We ran r2SCAN on substitutional Be on the Al or Ga site at the Al0.25Ga0.75As/GaAs(001) heterointerface (2D concentration of 1.56×10¹⁴ atoms per cm²) and found that its bulk-to-interface segregation energy ΔE_seg (GaAs bulk reference) is 0.03 eV, its bulk-to-interface segregation energy ΔE_seg (Al0.25Ga0.75As bulk reference) is -0.05 eV and its E(dopant in Al0.25Ga0.75As) − E(dopant in GaAs) is 0.08 eV.